Computed values

[LAK on r²SCAN geometries] amorphous Ga-Zn-O with Ga:Zn = 2:1, O atom (bonded to 3 Ga; 3.89 Å from the defect) at interstitial H (charge +1; as a hydroxyl; nearest metals Zn at 2.3 Å, Ga at 2.4 Å, Zn at 2.8 Å, Ga at 3.0 Å and Ga at 3.1 Å) (remark: such values missed their lab check; a learned potential made the glass): C_Q (e²qQ/h) of ¹⁷O = 6.31 MHz
[LAK on r²SCAN geometries] amorphous In-Ga oxide (In:Ga = 3:1), In atom (bonded to 5 O; to 6 O without the defect; 2.33 Å from the defect) at an O vacancy (charge 0; the missing O was bonded to 3 In and 1 Ga; nearest metals Ga at 1.6 Å, In at 2.0 Å, In at 2.3 Å, In at 2.7 Å and Ga at 3.4 Å) (remark: such values missed their lab check, which had only other elements; a learned potential made the glass; it may ionize in a larger cell): ¹¹⁵In nuclear quadrupole coupling constant (C_Q) = 166 MHz
[RPBE + harmonic transition-state theory on rescaled rev-vdW-DF2 geometries and vibrations] outward N diffusion at NiAl(100) (Al-terminated), 1.5 N atoms/nm², from the most stable subsurface site within 2.15 Å of the surface to the most stable surface site (remark: not checked against measurements): decimal logarithm of the rate constant k in reciprocal seconds at 200 °C = 10.5, decimal logarithm of the rate constant k in reciprocal seconds at 300 °C = 11.0, decimal logarithm of the rate constant k in reciprocal seconds at 400 °C = 11.3
[rev-vdW-DF2//r²SCAN+rVV10] H/Ge(100)-(2×1) with H-Ge-Ge-H dimers, etch step (*Ge)2(*GeH)GeH + HF(g) → (*Ge)2GeHF + *GeH2 (HF breaking the Ge-Ge dimer bond), simulation cell of 1.28 nm² (remark: not checked against measurements): ΔE_ads prior to reaction (< 0 when bound) = -0.21 eV
[HSE06 ΔSCF on r²SCAN geometries] ordered Hf0.5Zr0.5O2 (space group Pc), Y–N complex (Y_Hf–N_O), polar orthorhombic phase, Hf and Zr in alternate (001) planes, charge +2, on the O site with 2 Zr at 2.04 to 2.16 Å and 1 Hf at 2.13 Å, atom: Zr with 6 O at 2.09 to 2.24 Å and 1 N at 2.28 Å, 2.2 Å from the defect (remark: such values missed their lab check, which had only other elements): Zr 3d core-electron binding energy shift (ΔCEBE) relative to the pristine lattice = 0.20 eV
[r²SCAN-D4//rev-vdW-DF2] sublimation Ti2(C8H14NO2)2(OiPr)6(s) → Ti2(C8H14NO2)2(OiPr)6(g) (C8H14NO2 has SMILES COCCN=C(C)C=C(C)[O-]), molecular crystal (hypothetical), prototype: Zr analogue, space group: P-1, f.u. per primitive cell: 1 (remark: the same calculation in rev-vdW-DF2 missed its lab check on differences between like compounds): energy of sublimation in the static-lattice approximation = 162.2 kJ/mol, ΔH_sub(298 K) = 160.1 kJ/mol, D4 London dispersion contribution to the sublimation energy (no vibrations) = 127.0 kJ/mol
[r2SCAN] amorphous In-Ga-O with In:Ga = 1:2, O atom (bonded to 1 In and 3 Ga at 1.94 to 2.23 Å), no defects, quench #3 (remark: such values missed their lab check; a learned potential made the glass): C_Q (e²qQ/h) of ¹⁷O = 1.45 MHz, asymmetry parameter of the nuclear quadrupole interaction = 0.77
[rev-vdW-DF2//r²SCAN+rVV10] MgF2(110) slab, ligand transfer F* + SiCl4 → Cl* + SiFCl3, which hands Cl to a top Mg atom (originally bonded to 5 F), surface area of 1.58 nm² per cell (remark: r2SCAN+rVV10 missed its lab check on barriers): intrinsic barrier from the adsorbed state = 0.68 eV, TS energy relative to separated reactants = 0.11 eV, transition-state energy relative to the adsorbed products = 0.25 eV
[r2SCAN] amorphous In-Ga-Zn oxide (In:Ga:Zn = 1:4:1), O atom (bonded to 2 Ga and 1 Zn; 3.79 Å from the defect) at an O vacancy (charge +2; the missing O was bonded to 1 In, 1 Ga and 1 Zn; nearest metals Ga at 2.4 Å, Zn at 2.6 Å, In at 2.6 Å, Ga at 2.8 Å and Ga at 2.9 Å) (remark: not checked against measurements; a learned potential made the glass; without the cell's charged background, about 0.2 eV higher per unit of positive charge; with the core hole its sign may differ): initial-state chemical shift of the O 1s binding energy from its mean in the defect-free film = 0.03 eV, defect-induced initial-state shift in the O 1s binding energy of the same atom = 0.24 eV
[DD-PBE0 on HSE06 geometries] 4H-silicon carbide, Mg–Ga complex (Mg_Si–Ga_Si), 4H polytype, charge 0, spin 3/2, on the hexagonal site of Si and the quasi-cubic site of Si, about Cs symmetry, nucleus: Si with 4 C at 1.85 to 1.88 Å, 5.02 Å from the atom with the most spin, mean of 2 alike (remark: the isotropic part lacks core polarization): ²⁹Si isotropic hyperfine coupling constant = 8.68 MHz, ²⁹Si dipolar hyperfine coupling T (A∥ = a_iso + 2T) = -0.30 MHz
[ωB97M-V/SMD//B3LYP-D4] aqueous-phase Si–N bond scission in the SiCN cluster model Si(CH3)(NH2)2-NHSiH3 by HF in the presence of H3PO4, explicit solvation by 3 extra waters, 1 molar etchant in preassociated form, associative channel (remark: this method missed its lab check; in ωB97M-V/SMD it lies below a neighboring minimum, so is no barrier from that side): ΔG‡(TS2, H transfer) measured from the separated reactants at 25 °C = -38.7 kJ/mol
[HSE06-D3(BJ)//r²SCAN+rVV10 with a ωB97M-V cluster correction] (2×1)-reconstructed Si(100) carrying one F on every dimer atom, etch step (*Si)2(*SiF)SiF + F(g) → (*Si)2SiF2 + *SiF• (F• breaking the Si-Si dimer bond; biaxially strained by +2%), surface area of 1.23 nm² per cell (remark: not checked against measurements): energy of reaction, separated reactants to product = -4.00 eV
[r²SCAN+rVV10] glassy GeS2, one Kr atom, bottleneck of one cell, d(center–nearest atom) = 1.85 Å in the unperturbed host, guest–host d_min = 3.29 Å for Kr···S (remark: not checked against measurements; a learned potential made the glass): bottleneck energy of the easiest permeation path through the glass, relative to the permeant in vacuum = 0.67 eV, diffusion barrier (highest point on the lowest-barrier path through the glass, relative to the lowest-energy site) = 0.74 eV, zero-point energy correction to the permeation barrier = 0.01 eV
[r2SCAN] O-doped Si3Ge (P-4m2, 6.25% of Ge sites substituted, 7.5×10²⁰ cm⁻³), ordered alloy, periodic array of neutral dopants, at the undoped r2SCAN lattice, site symmetry mm2, no spin-orbit coupling (remark: not checked against measurements; one dopant per cell can't show mixed charge states): host-band free-carrier count per dopant = 0.00
[RPBE//r²SCAN+rVV10] H-covered InN(000-1), reaction In(CH3)3(g) + H* → In(CH3)2* + CH4(g) (exchange with a surface group; the molecule's C atom bonds to the surface group's H atom, and the rest of the molecule stays on the surface) at a surface N atom, H on three top atoms in four, 1.30 nm² cell (remark: not checked against measurements): adsorption energy of the reactant before it reacts (negative values mean binding) = -0.50 eV, reaction energy from separated reactants to separated products = -0.43 eV, energy of reaction from isolated reactants to adsorbed products, before any product desorbs = -0.06 eV
[r²SCAN+rVV10] amorphous InGaZnO4 surface model (OH coverage = 6.9 nm⁻²), band of the Ga-F stretch of F bonded to Ga and W (mixed with the Zn-O stretch of OH bonded to two Zn; one mode per cell) at the reacting site after the step O-H* + WF6 → O-WF5* + HF, in-plane cell area of 1.2 nm² (remark: such values missed their lab check in r2SCAN+rVV10; one small patch, and a learned potential made the glass; the product may have lower forms; less sure, as it couples to atoms that were held): vibrational frequency in the harmonic approximation = 470 cm⁻¹, ω_harm (D in place of H) = 471 cm⁻¹
[RPBE-D3//r²SCAN+rVV10] CoCp2 adsorbed on fluorinated rutile SnO2(110), with 4.7 terminal F and 4.7 bridging F per nm², adsorbed without dissociation, 0.78/nm² (remark: not checked against measurements; a self-trapped state could be lower; the gap nearly closes, so it's sensitive to the cell and method; depends on the slab's thickness): adsorption energy, negative when adsorption is favourable = -3.42 eV
[HSE06 ΔSCF on r²SCAN+rVV10 geometries] hydroxylated monoclinic HfO2 (-111) facet with 2.3 terminal OH and 2.3 μ-OH groups per nm², surface Hf atom (bonded to 6 O, and to Cl of the adsorbate; 1.9 Å below the adsorbate-free surface's top heavy atom; one of 2 alike) beside intact adsorbed SnCl4, surface concentration Γ = 0.76 nm⁻² (remark: its lab check passed, but had no case like this; a bond of the surface opens; less sure for a transition metal in a compound): Hf 4f7/2 core-level shift with respect to the substrate line = 0.02 eV
[HSE06 ΔSCF on r²SCAN+rVV10 geometries] hydroxylated α-Al2O3(0001) surface with 15.3 bridging OH groups per nm², O atom (in C4H10AlO3; bonded to 2 O) of the adsorbed product of the step O-AlEt2* + O3 → O-AlEt(CH2CH2-OOOH)* (earlier: AlEt3 monomer binds at O-H and loses Et as C2H6), surface concentration Γ = 0.73 nm⁻² (remark: not checked against measurements; the product may have lower forms; less sure, as electrons probably drifted into a level that the hole pulls down): core-level O 1s binding-energy shift relative to O bonded to 2 O in gaseous O3 = -8.18 eV
[harmonic transition-state theory on RPBE//rev-vdW-DF2] dissociation of adsorbed SiH3Cl into adsorbed SiH3 and adsorbed Cl on the Si-terminated (011) surface of PtSi (b < a < c setting) precovered with 17.7 Pt per nm², in-plane cell area 1.58 nm² (remark: a bond is so stretched that an adsorbate may be little more than its pieces; the path may rise further; only an estimate, as no saddle converged; further bonds break past the saddle): log₁₀(k_−1/s⁻¹), reverse step, per site with θ = 1 for each reacting adsorbate, T = 300 °C = 2.3
[transition-state theory with Eckart tunneling on ωB97M-V//ωB97X-D3(BJ)] gas-phase ligand-exchange reaction SiHCl(CH3)2 + SiH4 → SiH2ClCH3 + SiH3CH3 (remark: not checked against measurements): common logarithm of the high-pressure limiting rate coefficient in cm³ molecule⁻¹ s⁻¹ at 100 °C = -52.7, common logarithm of the high-pressure limiting rate coefficient in cm³ molecule⁻¹ s⁻¹ at 200 °C = -44.5, common logarithm of the high-pressure limiting rate coefficient in cm³ molecule⁻¹ s⁻¹ at 300 °C = -39.2, common logarithm of the high-pressure limiting rate coefficient in cm³ molecule⁻¹ s⁻¹ at 400 °C = -35.4
[HSE06 on r²SCAN geometries] cubic boron arsenide (BAs) (space group F-43m), In_B at the As core of the 90° Shockley partial dislocation, Burgers vector 1/6⟨112⟩, line along ⟨110⟩, glide plane (111), core structure: glide set, with the double-period reconstruction, one defect per 13.5 Å of line (remark: not checked against measurements): stable q (core site, EF 46% of the way from VBM to CBM) = -2 e, stable q (bulk site, EF 46% of the way from VBM to CBM) = 0.00 e
[r2SCAN] zinc-blende gallium arsenide (space group F-43m), H–vacancy complex (H_i–V_As), C3v-symmetric defect, net charge +2: bond length r(H–Ga) at the defect centre (64-site cell, one-point Brillouin-zone sampling) = 1.611 Å, net spin magnetic moment = 0 μ_B
[BEEF-vdW on rev-vdW-DF2 geometries] clean Ir(111) single-crystal surface, ordered monolayer of the amine C4H11N (R-NH2 → RNH2*, R = butyl) (remark: this kind of calculation missed its lab check): molecular areal density of lowest energy per molecule (candidates 3.93, 4.49 and 5.24) = 3.93 molecules/nm²
[rev-vdW-DF2] H2O on Ru(10-15) precovered with 1.8 ethylbenzene molecules per nm², 1.69 nm² cell, PhEt: ethylbenzene: Bader charge on the adsorbate (net) = -0.02 e, adsorption-induced work function change = -0.02 eV, maximum harmonic vibrational wavenumber of the adsorbate = 3457 cm⁻¹
[RPBE//rev-vdW-DF2] cyclo[CCCHCHCH] ring on Al-terminated D0₂₃-structured ZrAl3(110) (remark: the same calculation in rev-vdW-DF2 missed its lab check): E_f (vs. CH4(g), H2(g)) = 7.11 eV
[rev-vdW-DF2] surface reaction Al(N(CH3)2)(C5H4C2H5)(ad) → Al(C5H4C2H5)(ad) + N(CH3)2(ad) on Al/Ru-terminated RuAl (110) (remark: this method puts whole depositions too far uphill; an adsorbate's ring lies on the surface, and has nearly left its metal): energy change of the surface reaction, each species adsorbed on its own = 0.47 eV
[TASK] V_O near the SiO2/polar-face 4H-SiC interface (model 3), 2.3 Å inside the a-SiO2 layer, measured from interface 2 with the C-face (000-1) of 4H-SiC, site bonded to 2 Si atoms (remark: one site in one model; shallow levels aren't counted): most stable charge state from the VBM to the CBM of 4H-SiC = 0.00 e
[RPBE//rev-vdW-DF2] reaction Mo(CH2CHCH2)Cp(CO)2* → Mo(CH2CHCH2)(CO)2* + (Cp)* on Mo(321) precovered with 10.8 O per nm², in-plane cell area 1.67 nm² (remark: an adsorbed state may be short-lived; it may split as it lands; the barrier may be far too high, as the path may not begin at the reactant's lowest pose; the layer rearranges into a higher form than its reference, and a lower one may exist; the path may rise further; only an estimate, as no saddle converged; the reactant is unbound in this method, so this means little): activation energy from the adsorbed reactant = 3.20 eV
[rev-vdW-DF2 on r²SCAN+rVV10 geometries] porous OSG (SiCOH) network of composition Si27C18O45H54 with three Si atoms for every two methyl groups, reaction Si-CH3 + HBr → Si-Br + CH4 of one molecule with one Si-CH3 bond, bond with min. ETS among those tested (remark: barely checked against measurements; the glass is a bond-switching model; probably about 0.2 eV too low, to judge by coupled cluster on molecules): reaction barrier measured from the molecule's most stable state beside the bond = 1.69 eV
[r²SCAN ΔSCF on HSE06 geometries] Si4O5N2 on Si(001), added F atom (bonded to 1 Si at 1.60 Å; 0.3 Å into the amorphous Si4O5N2 from the interface) at a Si dangling bond (backed by three Si, a model of the Pb1 centre) with added F (charge 0; 0.4 Å into the Si from the interface) in a stack (remark: atoms' shifts narrowly missed their lab check; one small model of the interface): F 1s BE (vs. Si VBM, calibrated to one measured peak) = 685.13 eV
[r2SCAN] amorphous In-Ga-Zn-O (In:Ga:Zn = 2:3:1), O atom (bonded to 1 In, 2 Ga and 1 Zn; 3.79 Å from the defect) at interstitial H (charge -1; as H on metal; nearest metals In at 1.7 Å, In at 3.0 Å, Ga at 3.1 Å, Ga at 3.3 Å and Ga at 3.6 Å) (remark: such values missed their lab check; a learned potential made the glass; usually not the lowest form at this charge): C_Q (e²qQ/h) of ¹⁷O = 2.86 MHz, asymmetry parameter of the nuclear quadrupole interaction = 0.21